First-principles data

## In2GaAlN2P2 [Pm, monoclinic]
GGA-PBEsol results
mixing energy relative to Ga3AlN2P2 and In3AlN2P2 in the R3m structure: -11.59 meV/atom